DFT results

Fe2CuAl3 (space group P4/mmm); DFT-r2SCAN (remark: doubtful); average volume per atom: 13 Å3/atom
monoclinic CsTlIn2I4 (space group P2/m), V_In^× defect (site 1 of 2), 32-atom simulation cell, with respect to the elemental phases; DFT-PBEsol; defect formation enthalpy ΔH_f: 0.7 eV
rhombohedral PdNiF6 (space group R-3), Co_Ni defect, site fraction 1/4; DFT (LDA); net spin magnetisation per cell: 9 Bohr magnetons; largest local spin magnetic moment μ_spin: 2.635 Bohr magnetons
K2CuO2 (space group I4/mmm); OFR2; near-Fermi-level density of states (DOS, window half-width ≈ 0.2 eV): 0.829 states/eV per atom; degree of spin polarisation around E_F: -100 %; largest local spin magnetic moment μ_spin: 0.357 Bohr magnetons
WRuNi2 (space group I-4m2), (100) surface, 5.5 Å film; DFT-PBEsol; calculated E_gap: 0.0 eV
cubic Cs2TaBr6(1 1 0) surface (space group Fm-3m), thickness t = 7.5 Å; r2SCAN+SOC; near-Fermi-level density of states (DOS, window half-width ≈ 0.2 eV): 1.083 states/eV per atom
monoclinic PbHfO3(1 1 0) surface (space group C2/m), thickness t = 3.7 Å; DFT-PBEsol; E_vac − E_CBM: 2.0 eV
GaAlBN3 (space group Cmc21), neutral N interstitial, 24-atom cell, from the pure elements; DFT-PBEsol; defect formation enthalpy ΔH_f: 2.4 eV
orthorhombic YAlN2(0 1 0) surface (space group Pna2_1), thickness t = 7.0 Å; DFT-r2SCAN; E_surf: 1.6 J m⁻²
trigonal Cs2SiH6(11-20) surface (space group P-3m1), thickness t = 8.6 Å; HISS+SOC; VBM depth below vacuum: 4.8 eV
rhombohedral Mg5Y(10-10) surface (space group R32), thickness t = 4.8 Å; DFT-HSE06; calculated E_gap: 0.0 eV
tetragonal ordered PbS0.5Se0.5(1 1 0) surface (space group I4_1/amd), thickness t = 4.2 Å; DFT-PBEsol; E_vac − E_CBM: 3.2 eV
triclinic Ga2Al2N3As (space group P1), V_Ga^× defect (site 3 of 4), 32-atom supercell; DFT-HSE06; near-Fermi-level density of states (DOS, window half-width ≈ 0.4 eV): 0.108 states/eV per atom
monoclinic Ba8GaFe3Se4 (space group Cm); DFT-PBEsol; E_f: -0.8 eV per atom
monoclinic ordered InAs0.4Sb0.6 (space group C2/m), Sb_In^× defect (site 1 of 3), 30-atom supercell; DFT-PBEsol; near-Fermi-level density of states (DOS, window half-width ≈ 0.4 eV): 0.501 states/eV per atom
HfSiC2 (space group Pmc21), (010) surface, 6.2 Å film; DFT (LDA); calculated E_gap: 0.5 eV
Nb14VSn (space group P4/mmm), Mo substituting for Nb (site 3 of 5), 1 in 28; SCAN+rVV10; near-Fermi-level density of states (DOS, window half-width ≈ 0.4 eV): 1.072 states/eV per atom
rhombohedral RbScTe2 (space group R3m), S_Te defect (site 2 of 2), site fraction 1/14; DFT-HSE06 (remark: doubtful: it includes the strain energy of another functional's geometry); substitutional energy: -0.6 eV
tetragonal VGeO4 (space group I-4); DFT-r2SCAN; unit cell dimension a: 5.127 Å; c: 8.130 Å
Sc5HfN4, thin film exposing the (100) face, thickness: approx. 13 Å, indexing: ordered cell, substitution: Bi for outermost Sc; OFR2; near-Fermi-level density of states (DOS, window half-width ≈ 0.2 eV): 0.217 states/eV per atom
CoMg3Zn5 (space group P-62m); DFT-r2SCAN; average volume per atom: 15 Å3/atom
tetragonal ordered AlP0.5As0.5(1 1 0) surface (space group I-42d), thickness t = 5.9 Å; HLE16; VBM depth below vacuum: 6.7 eV
triclinic ordered SiSbTe1.5S1.5 (space group P1); LMBJ; directionally averaged hole effective mass (harmonic mean): 0.677 m₀
monoclinic Zn2Ga2Al3(1 0 0) surface (space group C2/m), thickness t = 22.8 Å; DFT-r2SCAN; near-Fermi-level density of states (DOS, window half-width ≈ 0.2 eV): 0.341 states/eV per atom